PBEsol ΔSCF on r²SCAN+rVV10 geometries gives a surface Ru atom (bonded to 6 Al and 4 Ru, and to F of the adsorbate; level with the adsorbate-free surface's top heavy atom; one of 3 alike) beside reacted SF4 (split into FS (on Ru), F (on Al) and 2 × F (on Al and Ru)) on bare RuAl(110) (coverage 1.00 per nm²) (remark: its lab check passed, but had no case like this; other products may be lower) a core-level Ru 3d5/2 binding-energy shift (relative to the substrate's own line) of -0.17 eV.